DFT results

| crystal | case | functional | remark | core-level Si 2p binding-energy shift (relative to the same atom without the defect) [eV] |
|---|---|---|---|---|
| SiO2 on Si(001) (model 3) | Si atom (bonded to 3 O at 1.62 to 1.64 Å and 1 Si at 2.43 Å; 5.8 Å from the defect's centre; 1.4 Å into the amorphous SiO2 from the interface) at a regular Si-Si bond with added H (charge +1; 1.1 Å into the Si from the interface) in a stack | r2SCAN ΔSCF on HSE06 geometries | atoms' shifts narrowly missed their lab check; one small model of the interface; the named bond stays whole, and another breaks; the frozen core made Si's shifts 12% too large in test molecules | 0.20 |